## Y2Co2Zn (100) surface (#71), 6.1 Å film
HISS results
DOS within ~0.2 eV of EF: 0.582 states/eV per atom

## TiTe4 (P4/mcc)
DFT-r2SCAN results
DOS within ~0.4 eV of EF: 0.308 states/eV per atom
VRH shear modulus G: 22.39 GPa
E_VRH: 53.83 GPa
C11: 77.82 GPa
C12: 17.36 GPa
C13: 4.13 GPa

## Ti2RuAu (P4/mmm), Zr substituting for Ti, 1 in 16
DFT-r2SCAN results
unit-cell parameter a: 3.064 Å
c: 6.788 Å
average bond length at the dopant site (13 nearest neighbors): 2.947 Å
relative change in volume per atom: 1.231 %

## Ti2Ir (I4/mmm), (100) surface, 4.6 Å film
DFT-r2SCAN results
average nearest-neighbor distance: 2.612 Å
slab thickness between the outermost nuclei: 3.191 Å
smallest interatomic separation: 2.603 Å

## TaSn3S6Se2, sheet
DFT-PBEsol results
remark: doubtful
E_vac − EF: 5.41 eV

## K2MnSe2 (#72), neutral potassium self-interstitial, 30-atom cell
DFT-PBEsol results
remark: not the ground state
total magnetization of the cell: 29 μ_B
largest local spin magnetic moment μ_spin: 4.153 μ_B

## ZrAuAl (#216)
N12 results
cell volume per atom: 20.3 Å^3/atom

## Cr3Si-type V3Ge, silicon at the vanadium position, 1 in 24
DFT-r2SCAN results
DOS within ~0.4 eV of EF: 0.961 states/eV per atom

## Cu2Te (#12), neutral tellurium vacancy defect, 24-atom cell
r2SCAN+D3(BJ)+SOC results
DOS within ~0.4 eV of EF: 0.271 states/eV per atom

## CaHfV2O8 (100) surface (#119), 3.5 Å film
DFT-r2SCAN results
calculated minimum direct band gap: 3.048 eV

## Hf2Zr2S5Te3 (#1), neutral tellurium vacancy defect (site 3 of 3), 24-atom cell, from the pure elements
r2SCAN+D3(BJ) results
defect formation enthalpy ΔHf: 3.19 eV

## TeSe5 (100) surface (#5), 10.5 Å film
DFT-r2SCAN results
ionization potential (IP): 5.93 eV

## Ti2Rh9Cu (#123), neutral rhodium vacancy defect (site 4 of 4), 48-atom cell, from the pure elements
DFT-PBEsol results
defect formation enthalpy ΔHf: 2.13 eV

## Hf2CSb (11-20) surface (#194), 5.1 Å film
DFT-r2SCAN results
average nearest-neighbor distance: 2.368 Å
slab thickness between the outermost nuclei: 4.130 Å
smallest interatomic separation: 2.151 Å

## RhIn2 (#140)
MACE-MPA-0 (machine-learned potential) results
lowest ω_opt(Γ) (< 0 if imaginary): 49.67 cm^-1

## CsBiSe2 (R-3m), Pb substituting for Bi, 1 in 7
PBEsol+D3(BJ) results
remark: doubtful: the moment doesn't fit the electron count, so bands are partly filled on this k-mesh
total magnetization of the cell: 0.849 μ_B
largest local spin magnetic moment μ_spin: 0.097 μ_B